Computed values

According to r²SCAN with HSE06's shift, amorphous Hf28.8Sr11.2O42.6N17.4 (remark: a learned potential made the glass) has a theoretical optical band gap (Tauc) of 3.45 eV and an index of refraction (n) for 633 nm light of 2.159.
According to r²SCAN with HSE06's shift, amorphous Si-Al-Sr-O (cation ratio Si:Al:Sr = 43:39:18) (remark: a learned potential made the glass) has a theoretical optical band gap (Tauc) of 6.14 eV and an index of refraction (n) for 633 nm light of 1.577.
At the r²SCAN with HSE06's shift level, amorphous Ti-La-Zr-O (cation ratio Ti:La:Zr = 50:41:9) (remark: a learned potential made the glass) shows a theoretical optical band gap (Tauc) of 4.44 eV and an index of refraction (n) for 633 nm light of 2.178.
According to r²SCAN with HSE06's shift, amorphous Ta-doped TiO2 (15 cation % Ta) (remark: a learned potential made the glass) has a theoretical optical band gap (Tauc) of 3.99 eV and an index of refraction (n) for 633 nm light of 2.417.